Q: What does r2SCAN+U with independent particles and HSE06's gap give for Fe₉O₁₀ [P-1, no. 2] (gap: HSE06, wavelength: 589, thickness: 500)?
A: The abs. coeff. (589 nm) is 13.22 per μm, the photovoltaic efficiency limit for an absorber thickness of 500 nm is 24.1 % and the high-frequency dielectric constant ε∞ in the independent-particle approximation is 5.32.